Calculated properties

an interstitial Ca atom in organosilicate glass (SiCOH) with one methyl per three Si atoms (charge state 0, averaged over the lowest-energy site in each cell) was studied in DD-PBE0 on r2SCAN geometries (remark: not checked against measurements; the glass is a bond-switching model), where its formation energy with μ_Ca set to the energy of an isolated Ca atom equals -1.81 eV.
Within ωB97X-D3(BJ), gaseous SnCl2(SMe2) (name: dichloro(dimethyl sulfide)tin) is found to have a q_Hirshfeld(Sn) of 0.31 e, a Hirshfeld atomic charge of each Cl of -0.28 e and a Hirshfeld charge on the dimethyl sulfide ligand of 0.24 e.
A Mg-for-In substitution in bixbyite indium oxide (Ia-3) (charge 0, spin 1/2, on the In site with 6 O at a mean 2.19 Å, about C2 symmetry, nucleus: O with 1 Mg at 2.09 Å and 3 In at 2.22 to 2.49 Å, with the most spin, mean of 2 alike) was studied in r2SCAN on HSE06 geometries (remark: a lower, rearranged state exists; in a test radical the isotropic part was over 25% off the all-electron value), where its a_iso(¹⁷O) equals -73.9 MHz and its axial component of the ¹⁷O hyperfine tensor, (A∥ − A_iso)/2 equals -69.1 MHz.
gaseous FeCpH(CO)2⁺ (doublet, cation of: dicarbonyl(cyclopentadienyl)hydridoiron) was studied in ωB97X-D3(BJ), where its Hirshfeld spin population on the terminal H atom bonded to the central Fe equals -0.02 and its Hirshfeld spin per CO equals 0.03.
wurtzite AlN doped with 8.33% Lu on the cation sites ((0001) film, +2% biaxial strain, one Al44Lu4N48 SQS) was studied in r2SCAN+rVV10, where its average Bader charge per Al atom equals 2.49 e, its average Bader charge per Lu atom equals 1.95 e and its average Bader charge per N atom equals -2.45 e.
Within PBEsol on r2SCAN geometries, vacancy-assisted Ru migration in tetragonal Ta4N3 (tantalum nitride) (I4/mmm) (ordered compound, not a random alloy, X_Ta–V_Ta pair (X = migrating atom)) (remark: not checked against measurements) is found to have a solute–vacancy binding enthalpy at 0 K (positive when the pair is bound) of -0.11 eV.
Within HSE06 on r2SCAN+rVV10 geometries, AlN with dual cation substitution by Mg (12.5%) and Si (12.5%) in the layered-hexagonal (h-BN-type) phase, layers held planar (fully relaxed, single Al36Mg6Si6N48 SQS) (remark: this method missed its lab check) is found to have a theoretical band gap (counting any defect levels) of 4.3 eV.
An In atom (bonded to 5 O; 3.26 Å from the defect) at interstitial H (charge +1; as a hydroxyl; nearest metals In at 2.6 Å, In at 2.6 Å, In at 2.7 Å, In at 3.1 Å and In at 3.3 Å) in a-In–Ga–Zn–O with cation ratio In:Ga:Zn = 3:1:2 was studied in HSE06 on r2SCAN geometries (remark: such values missed their lab check, which had only other elements; a learned potential made the glass; the sign means little, as η is near 1), where its ¹¹⁵In quadrupolar coupling constant C_Q equals -184 MHz.
Within transition-state theory on rev-vdW-DF2//r2SCAN+rVV10, the reaction SiMe3(NMe2) → C5H14NSi* + H* (by C-H scission; SiMe3(NMe2) = (dimethylamino)trimethylsilane) on W(110) (clean surface) (in-plane cell area 1.13 nm², pressure of the gas 10 Pa) (remark: this method missed its lab check on sticking probabilities; assumes that the H is carried off) is found to have a log10 of net reaction events per site per second at 150 °C, disregarding competing reactions of 4.4, a log10 of net reaction events per site per second at 250 °C, disregarding competing reactions of 4.3, a log10 of net reaction events per site per second at 350 °C, disregarding competing reactions of 3.8 and a log10 of net reaction events per site per second at 450 °C, disregarding competing reactions of 3.1.
The reaction Ru(tmm)(CO)3 → Ru(tmm)(CO)2* + CO (Ru(tmm)(CO)3 = tricarbonyl(trimethylenemethane)ruthenium) at a full inhibitor layer of (dimethylamino)dimethyl(octyl)silane (bound by SiMe2(nOct)(NMe2) + H* → SiC10H23* + C2H7N; 0.7 per nm²) on methylated a-SiO2 (SiOCH model) with 2.8 Si-CH3 and 1.4 OH per nm² (1.45 nm² supercell) was studied in r2SCAN+rVV10 (remark: one patch of a glass that a learned potential made; the slab may have a lower form), where its atoms-in-molecules (AIM) charge of the reacting O atom at the transition state equals -1.67 e, its atoms-in-molecules (AIM) charge of the reacting Ru atom at the transition state equals 0.85 e and its atoms-in-molecules (AIM) charge of the reacting C atom at the transition state equals 1.18 e.
zinc blende AlN with Ga on 33.3% of the cation sites (stress-free, one quasi-random Al32Ga16N48 cell) was studied in r2SCAN+rVV10, where its lattice constant a equals 4.406 Å.
The reaction 1/2 F2(g) → F(surface) on F adsorbed on clean InP(110), coverage 12.2 nm⁻² (1.47 nm² surface cell) was studied in rev-vdW-DF2//r2SCAN+rVV10 (remark: r2SCAN+rVV10 missed its lab check on metals; a rebuilt layer, which a real surface needn't reach), where its cumulative average reaction energy up to this coverage, starting from zero equals -3.29 eV and its mean ΔE_rxn from 10.9 nm⁻² up to this coverage equals -3.28 eV.
Within harmonic transition-state theory on rev-vdW-DF2, the step from cyclo[C(CH2CH2)CH(O)CHCHCHCH]* and O* (initial state) to cyclo[C(CHCH2)CH(O)CHCHCHCH]* and OH* (final state) on the Ru(10-15) facet (remark: this method missed its lab check on barriers; a lower path, on which other bonds change too, may exist) is found to have a lg(k_f/s⁻¹) at 200 °C, site-normalised, unit coverages of -3.3, a lg(k_f/s⁻¹) at 300 °C, site-normalised, unit coverages of -0.4, a lg(k_f/s⁻¹) at 400 °C, site-normalised, unit coverages of 1.6 and a log10 k_b (s⁻¹ per site, unit coverages) at 300 °C of -3.1.
Within scalar-relativistic r2SCAN, the Ag + I system (two neutral atoms in free space) (lowest state found, referenced to the free atoms) (remark: not checked against measurements) is found to have an interatomic potential at 1.4 Å of 45.83 eV, an interatomic potential at 1.5 Å of 28.99 eV, an interatomic potential at 1.6 Å of 17.97 eV, an interatomic potential at 1.8 Å of 5.831 eV, an interatomic potential at 2 Å of 0.474 eV and an interatomic potential at 2.2 Å of -1.779 eV.
Within harmonic transition-state theory on rev-vdW-DF2, the reaction CHCC* → CCC* + H* on Al-terminated θ-CuAl2(001) (remark: this method missed its lab check on barriers; the surface itself rearranges) is found to have a log10 of the rate constant of the forward reaction in s⁻¹ at 200 °C of -5.8, a log10 of the rate constant of the forward reaction in s⁻¹ at 300 °C of -2.5, a log10 of the rate constant of the forward reaction in s⁻¹ at 400 °C of -0.1 and a log10 k_b (s⁻¹ per site, unit coverages) at 300 °C of 4.7.
gaseous Rh(CO)(N2)⁺ (triplet, cation of: carbonyl(dinitrogen)rhodium) was studied in ωB97X-D3(BJ), where its zero-point energy equals 0.426 eV, its lowest vibrational frequency in the harmonic approximation equals 76 1/cm and its maximum harmonic vibrational wavenumber equals 2505 1/cm.